## P21/c Hf$_{0.5}$Zr$_{0.5}$O$_{2}$ with 6.25% of the cations replaced by Ti, clamped to the polar phase's (001) plane at 0% biaxial strain, in its own lowest orientation, one quasi-random Hf15Zr15Ti2O64 cell
r2SCAN+rVV10 results
effective coordination number (ECN) of Ti: 5.9
average bond length of Ti: 2.016 Å
effective coordination number (ECN) of Hf: 6.8
average bond length of Hf: 2.127 Å
effective coordination number (ECN) of Zr: 6.7
average bond length of Zr: 2.137 Å